| Formula | Symmetry | Functional | Remark | Result |
|---|---|---|---|---|
| La$_{2}$Fe$_{17}$B$_{3}$ | R$\bar{3}$m | GGA-PBE | - | volume 12.9 Å³/atom |
| Sn$_{6}$GeSi$_{3}$ | R3m | GGA-PBEsol | doubtful: the k-mesh, or the interpolation on it, may be too coarse | density of states within about 0.2 eV of the Fermi level 0.135 states/eV per atom |